DFT results

| compound | symmetry | functional | remark | formation energy [eV/atom] |
|---|---|---|---|---|
| tetragonal GaIn₃As₄ | P-4m2, no. 115 | PET-OMAD-S (machine-learned potential) | - | -0.21 |
| Hf4AgGaN2 | P-6m2 | PBEsol | - | -1.09 |
| CsRbLi2Zn2S4 | C2 | mBEEF | - | -1.25 |
| orthorhombic CuRhRuNb | Pmmm, no. 47 | PBEsol | - | -0.23 |
| Si2SeS3 | P-3m1 | r²SCAN+D3(BJ) | - | -0.64 |
| Ag2HgSnS3Se | Cm | LDA | - | -0.28 |
| orthorhombic CrV₃ | Immm, no. 71 | RPA@r²SCAN | - | -0.04 |
| InGa3BAs5 | R3m | r²SCAN | - | -0.21 |
| tetragonal PtMn₃N | P-4m2, no. 115 | rev-vdW-DF2 | doubtful: it includes the strain energy of another functional's geometry | -0.43 |
| tetragonal Ir₃V₂ | I4/mmm, no. 139 | r²SCAN | - | -0.29 |
| tetragonal Cr₂LuSi₂ | I4/mmm, no. 139 | PET-OMat-S (machine-learned potential) | - | -0.45 |
| LaIr2In2 | I4/mmm | LDA | doubtful: it includes the strain energy of another functional's geometry | -0.25 |
| ZnSnS3 | R-3 | r²SCAN+SOC | doubtful: it includes the strain energy of another functional's geometry | -0.60 |
| orthorhombic Mg₅S₂Se₃ | Imm2, no. 44 | PBEsol | - | -1.29 |
| rhombohedral Zn₂Pb₃S₃Te₂ | R3m, no. 160 | r²SCAN | - | -0.48 |
| Mo2ZrS3Te3 | P3m1 | rVV10 | - | -0.59 |